(CH$_3$)$_3$CNH$_2$ adsorbed on Mo(110) with a precoverage of 2.9 (CH$_3$)$_3$CN nm⁻², in-plane cell area 1.75 nm² | rev-vdW-DF2 | net adsorbate charge (Bader partitioning of the electron density): -0.01 e | ΔWF on adsorption: -0.27 eV | highest harmonic vibrational frequency of the adsorbate: 3329 cm^-1
Co/Si-terminated CoSi2(110) with adsorbed SiFI2 | rev-vdW-DF2 | net adsorbate charge (Bader partitioning of the electron density): -0.08 e | ΔΦ$_{ads}$ at an area of 1.21 nm² per adsorbate: 0.08 eV | highest harmonic vibrational frequency of the adsorbate: 824 cm^-1
CH$_3$ on the Si-terminated IrSi(011) surface (axes b < a < c) with a precoverage of 5.1 F per nm², in-plane cell area 1.57 nm² | rev-vdW-DF2 | net adsorbate charge (Bader partitioning of the electron density): -0.04 e | ΔWF on adsorption: -0.15 eV | highest harmonic vibrational frequency of the adsorbate: 3076 cm^-1
SiFI on the Si/Ti-terminated (0001) surface of Ti$_5$Si$_3$ | rev-vdW-DF2 (remark: the program warned about an electronic state) | net adsorbate charge (Bader partitioning of the electron density): -0.95 e | ΔΦ$_{ads}$ at an area of 1.44 nm² per adsorbate: 0.15 eV | highest harmonic vibrational frequency of the adsorbate: 547 cm^-1
EtOH adsorbed on Si(111), with one F on each top Si atom, intact molecule, surface coverage 0.87 nm^-2 | r2SCAN+rVV10 (remark: an idealized termination; some Bader basins are ill defined) | Bader net charge on the adsorbed molecule or its fragments: 0.04 e
H2 adsorbed on Al/Rh-terminated RhAl(110) precovered with 15.8 Al per nm², 1.01 nm² cell | rev-vdW-DF2 | net adsorbate charge (Bader partitioning of the electron density): -0.02 e | ΔWF on adsorption: 0.01 eV | highest harmonic vibrational frequency of the adsorbate: 4260 cm^-1
atomic N adsorbed on Ru(0001) precovered with 9.8 CO per nm², 1.02 nm² cell | rev-vdW-DF2 | net adsorbate charge (Bader partitioning of the electron density): -0.82 e | ΔWF on adsorption: -0.08 eV | highest harmonic vibrational frequency of the adsorbate: 536 cm^-1
SiH$_3$SiH$_2$SiH$_2$ on Co/Si-terminated CoSi(100) + 0.6 iPr-dad/nm² precoverage, 1.56 nm² cell, iPr-dad: 1,4-diisopropyl-1,4-diazabutadiene | rev-vdW-DF2 (remark: an adsorbed state may be short-lived) | net adsorbate charge (Bader partitioning of the electron density): -0.05 e | ΔWF on adsorption: 0.05 eV | highest harmonic vibrational frequency of the adsorbate: 2111 cm^-1
Sn(NMe2)4 adsorbed on clean Ni(111), intact molecule, surface coverage 1.20 nm^-2 | r2SCAN+rVV10 | Bader net charge on the adsorbed molecule or its fragments: -0.36 e | adsorbate-induced work-function shift, Δφ: -0.98 eV | adsorbate spin magnetic moment from Hirshfeld partitioning (absolute value): 0.11 μ_B
H$_2$O(ad) on a Rh(211) slab preloaded with 1.7 C5H4Et groups per nm², in-plane cell area 1.78 nm² | rev-vdW-DF2 | net adsorbate charge (Bader partitioning of the electron density): 0.00 e | ΔWF on adsorption: 0.00 eV | highest harmonic vibrational frequency of the adsorbate: 3556 cm^-1
adsorbed SiH$_3$ on Si-terminated NbSi$_2$(10$\bar{1}$2) carrying 6.5 pre-adsorbed Br per nm², in-plane cell area 1.53 nm² | rev-vdW-DF2 (remark: the surface itself rearranges) | net adsorbate charge (Bader partitioning of the electron density): -0.30 e | ΔWF on adsorption: 0.13 eV | highest harmonic vibrational frequency of the adsorbate: 2126 cm^-1
Al(CH$_3$)$_2$Cl on Al-terminated RuAl(100) with 1.9 preadsorbed PF$_3$ per nm², in-plane cell area 1.07 nm² | rev-vdW-DF2 (remark: an adsorbed state may be short-lived) | net adsorbate charge (Bader partitioning of the electron density): -0.29 e | ΔWF on adsorption: -0.10 eV | highest harmonic vibrational frequency of the adsorbate: 3006 cm^-1
CH2CHCH adsorbed on Si-terminated MnP-type RhSi(011) (axes b < a < c) precovered with 6.3 Cl per nm², 1.58 nm² cell | rev-vdW-DF2 | net adsorbate charge (Bader partitioning of the electron density): -0.15 e | ΔWF on adsorption: -0.21 eV | highest harmonic vibrational frequency of the adsorbate: 3050 cm^-1
adsorbed CH$_2$CHC on the Al-terminated ZrAl$_3$(110) slab in the D0₂₃ structure | rev-vdW-DF2 | net adsorbate charge (Bader partitioning of the electron density): -2.25 e | ΔΦ$_{ads}$ at an area of 1.47 nm² per adsorbate: -0.01 eV | highest harmonic vibrational frequency of the adsorbate: 3016 cm^-1
SiH$_2$I$_2$ on hydroxylated w-ZnO(0001) with 5.6 bridge-bonded OH per nm², intact molecule, surface coverage 0.92 nm^-2 | r2SCAN+rVV10 (remark: the slab has an unscreened polarization field; at best metastable, as a reacted form is lower in r2SCAN+rVV10; a bond of the surface opens) | Bader net charge on the adsorbed molecule or its fragments: 0.13 e | adsorbate-induced shift of the vacuum level: 2.18 eV
cyclo[CCH$_2$CH$_2$CHCHCH$_2$CH$_2$CH] on O-covered Ir(211), θ(O) = 3.7 nm⁻², in-plane cell area 1.09 nm² | rev-vdW-DF2 | net adsorbate charge (Bader partitioning of the electron density): -0.01 e | ΔWF on adsorption: -1.25 eV | highest harmonic vibrational frequency of the adsorbate: 3025 cm^-1
IrF6 adsorbed on Al/Ir-terminated IrAl(110) precovered with 15.6 Ir per nm², 1.02 nm² cell | rev-vdW-DF2 | net adsorbate charge (Bader partitioning of the electron density): -1.07 e | ΔWF on adsorption: 1.70 eV | highest harmonic vibrational frequency of the adsorbate: 647 cm^-1
Si2Cl6 adsorbed on Si-terminated Mo3Si(110) precovered with 3.0 PF3 per nm², 1.35 nm² cell | rev-vdW-DF2 | net adsorbate charge (Bader partitioning of the electron density): 0.02 e | ΔWF on adsorption: -0.13 eV | highest harmonic vibrational frequency of the adsorbate: 580 cm^-1
atomic H adsorbed on Ni/Si-terminated NiSi(111) precovered with 1.9 (EtCp) per nm², in-plane cell area 1.54 nm² | rev-vdW-DF2 | net adsorbate charge (Bader partitioning of the electron density): -0.64 e | ΔWF on adsorption: 0.03 eV | highest harmonic vibrational frequency of the adsorbate: 1999 cm^-1
Pt(MeCp)Me3 adsorbed on bare Al(111), coverage 0.91 per nm², intact | r2SCAN+rVV10 (remark: at best metastable, as a reacted form is lower in r2SCAN+rVV10; some Bader basins are ill defined) | Bader net charge on the adsorbed molecule or its fragments: -0.03 e
SiH2CH3 adsorbed on Si-terminated PtSi(011) (axes b < a < c) precovered with 4.4 PF3 per nm², in-plane cell area 1.58 nm² | rev-vdW-DF2 (remark: the layer rearranges into a lower form than its reference; the search may have missed a lower arrangement of the layer) | net adsorbate charge (Bader partitioning of the electron density): 0.24 e | ΔWF on adsorption: -0.50 eV | highest harmonic vibrational frequency of the adsorbate: 3058 cm^-1
H$_2$O$_2$ adsorption on GaN(0001) covered by OH on 0.75 and H$_2$O on 0.25 of the top Ga atoms, intact molecule, surface coverage 0.95 nm^-2 | r2SCAN+rVV10 (remark: the slab has an unscreened polarization field; the surface is metastable, as it has a lower form; at best metastable, as a reacted form is lower in r2SCAN+rVV10) | Bader net charge on the adsorbed molecule or its fragments: -0.01 e | adsorbate-induced shift of the vacuum level: 0.65 eV
BCl$_3$/H(1 ML, fcc)/Co(0001), intact molecule, surface coverage 1.19 nm^-2 | r2SCAN+rVV10 | Bader net charge on the adsorbed molecule or its fragments: -0.01 e | adsorbate-induced work-function shift, Δφ: -0.05 eV | adsorbate spin magnetic moment from Hirshfeld partitioning (absolute value): 0.00 μ_B
SiH3N(CH3)2 adsorbed on Ru/Si-terminated CsCl-type RuSi(110) precovered with 2.1 tmm per nm², 0.97 nm² cell, tmm: trimethylenemethane | rev-vdW-DF2 (remark: an adsorbed state may be short-lived; it may split as it lands) | net adsorbate charge (Bader partitioning of the electron density): 0.04 e | ΔWF on adsorption: -0.41 eV | highest harmonic vibrational frequency of the adsorbate: 2988 cm^-1